Computed values

With TASK, we obtain for a •N≡Al2Ga dangling bond with an added F, near the interface of Si3N4 on polar-face Al0.25Ga0.75N (at a depth of 1.0 Å in Al0.25Ga0.75N, measured from interface 2 between its N face (000-1) and Si3N4) (remark: one site in one model; a lower structure may be missing; the passivant doesn't stay bonded at the defect; the defect moves or rebonds away from this site; a nearby site is lower; a lower state of another sort isn't counted; its depth differs with its charge; the same calculation in HSE06 missed its lab check) a transition level above valence band of Al0.25Ga0.75N (0/-1) of 0.52 eV.